Simulation summary

bare Cu(111) slab, surface Cu atom (bonded to H and 9 Cu; level with the adsorbate-free surface's top heavy atom; one of 2 alike) beside the adsorbed product of the step C5H5* → C5H4* + H* (earlier: Cp is adsorbed alone), θ = 1.14 nm⁻² / r2SCAN on r2SCAN+rVV10 geometries (remark: the product may have lower forms) / Bader charge of Cu (ground state) 0.07 e / Bader charge of Cu (with the core hole, counting its charge) 0.56 e / range of the initial-state Cu 2p3/2 shifts over the like atoms (highest less lowest) 0.09 eV